{"formula": "orthorhombic Mn2Co", "sg": "Fmmm", "case": "(001) facet, slab thickness = 12.0 Å", "xc": "GGA-PBEsol", "vacuum work function [eV]": 5.00}
{"formula": "orthorhombic ordered In0.6Al0.4As", "sg": "Imm2", "case": "(100) facet, slab thickness = 4.2 Å", "xc": "PET-OMAD-S (machine-learned potential)", "surface energy [J m⁻²]": 0.54}
{"formula": "reidite (ZrSiO4)", "sg": "I41/a", "case": "(001) surface, 8.0 Å film", "xc": "HSE06@PBE", "E_vac − E_VBM [eV]": 8.70}
{"formula": "rock-salt InAs", "sg": "Fm-3m", "case": "(001) facet, slab thickness = 11.3 Å", "xc": "PBE+D3(BJ)", "vacuum work function [eV]": 4.47, "measured": "InAs (F-43m): work function = 4.55 eV (300 K, photoelectric emission)"}
{"formula": "wurtzite InN", "sg": "P63mc", "case": "(11-20) facet, slab thickness = 5.3 Å", "xc": "GGA-PBE", "E_vac − E_VBM [eV]": 5.07}
{"formula": "orthorhombic YSc2N3", "sg": "Immm", "xc": "GGA-PBE", "cell volume per atom [A^3/atom]": 12.6}
{"formula": "zircon-type LuVO4", "sg": "I41/amd", "xc": "GGA-PBEsol", "lattice constant a [angstrom]": 6.966, "unit-cell edge length c [angstrom]": 6.157, "mass density [g/cm^3]": 6.446, "average nearest-neighbour interatomic distance [angstrom]": 1.793, "shortest interatomic distance [angstrom]": 1.708, "measured": "a = 7.026, c = 6.231 Å (zircon), density = 6.23 g/cm³ (zircon type)"}
{"formula": "rhombohedral ordered Mg0.5Zn0.5O", "sg": "R-3m", "case": "neutral antisite Mg on the Zn sublattice, calculated in a cell of 28 atoms", "xc": "revTPSS", "computed largest E_g near the Fermi energy [eV]": 2.781, "computed occupied-unoccupied gap [eV]": 2.781, "measured": "Mg0.5Zn0.5O (alloy): band gap = 4.5 eV (film, metastable solid solution)"}
{"formula": "rhombohedral InSe", "case": "substitutional Ga on the In site (site 1 of 2), substitution level 1/14", "xc": "PBE+D3(BJ)", "lattice constant a [angstrom]": 4.002, "unit-cell edge length c [angstrom]": 24.92, "avg. dopant–NN distance (4 neighbors) [angstrom]": 2.531, "ΔV/V (per-atom volumes) [%]": -1.093}
{"formula": "CsTlClI", "sg": "P4mm", "case": "neutral Cs vacancy, 32-atom cell, from the pure elements", "xc": "LDA", "remark": "doubtful: it includes the strain energy of another functional's geometry", "formation energy E_f [eV]": 4.31}
{"formula": "monoclinic Li2VAlO4", "sg": "P2/m", "case": "substitutional Hg on the Al site, substitution level 1/4", "xc": "GGA-PBE", "substitution energy [eV]": 7.55}
{"formula": "ilmenite-type NaNbO3", "case": "(10-11) facet, slab thickness = 13.3 Å", "xc": "GGA-PBE", "computed band gap E_g [eV]": 3.80, "measured": "bulk NaNbO3 (perovskite, Pbcm): band gap = 3.3 eV"}
{"formula": "hexagonal TiMoN2", "sg": "P-6m2", "case": "substitutional Bi on the Ti site, substitution level 1/9", "xc": "GGA-PBEsol", "lattice constant a [angstrom]": 2.884, "unit-cell edge length c [angstrom]": 5.490, "avg. dopant–NN distance (6 neighbors) [angstrom]": 2.365, "ΔV/V (per-atom volumes) [%]": 3.764}
{"formula": "GaAlN2", "sg": "Cm", "case": "Zn substituting for Ga (site 1 of 2), 1 in 8", "xc": "GGA-PBE", "lattice constant a [angstrom]": 11.67, "unit-cell edge length b [angstrom]": 3.169, "unit-cell edge length c [angstrom]": 5.501, "avg. dopant–NN distance (4 neighbors) [angstrom]": 2.022, "ΔV/V (per-atom volumes) [%]": 0.381}
{"formula": "monoclinic Mn2Fe3", "sg": "C2/m", "xc": "GGA-PBEsol", "lattice constant a [angstrom]": 8.737, "unit-cell edge length b [angstrom]": 2.774, "unit-cell edge length c [angstrom]": 6.204, "mass density [g/cm^3]": 8.600, "average nearest-neighbour interatomic distance [angstrom]": 2.390, "lattice parameter β (conventional cell) [°]": 134.6}
{"formula": "SnGeO4", "sg": "Cmmm", "xc": "HSE06@PBE", "computed band gap E_g [eV]": 2.78}